Compound  Case  Theory  Remark  Nuclear quadrupole coupling constant C_Q of ⁶⁷Zn [MHz]  EFG tensor asymmetry
amorphous InGaZnO4 generated with a cooling rate of 270 K/ps  Zn atom (bonded to 4 O; 3.58 Å from the defect) at an O vacancy holding one H (charge -1; as H on metal; the missing O was bonded to 2 In, 1 Ga and 1 Zn; nearest metals Zn at 1.8 Å, In at 1.8 Å, Ga at 1.9 Å, In at 2.7 Å and Ga at 3.3 Å)  r2SCAN  such values missed their lab check; a learned potential made the glass; it may ionize in a larger cell; metals trap two of the electrons, and in HSE06 such forms are almost never as stable as charge +1; includes a lasting rearrangement of the glass  33.6  0.81